Computed values

Task: estimate the MACE-MPA-0 (machine-learned potential) result for rhombohedral Na4SnP2 (R-3m).
Answer: C44 10.68 GPa, isotropic Poisson ratio (VRH) 0.295, polycrystalline longitudinal sound velocity 4.330 km/s, vt (polycrystal) 2.336 km/s and Debye temperature from elastic wave velocities 256.6 K

Q: What does MACE-MPA-0 (machine-learned potential) give for tetragonal Nb8Ni (I4/mmm)?
A: The C44 is 22.20 GPa, the isotropic Poisson ratio (VRH) is 0.413, the polycrystalline longitudinal sound velocity is 5.191 km/s, the vt (polycrystal) is 1.993 km/s and the Debye temperature from elastic wave velocities is 259.9 K.